Simulation summary

ScCo2Si2 in I4/mmm; r2SCAN; elastic constant (C11) 291 GPa; elastic constant (C12) 121 GPa; elastic constant (C13) 104 GPa; elastic constant (C33) 305 GPa; elastic constant (C44) 107 GPa; elastic constant (C66) 133 GPa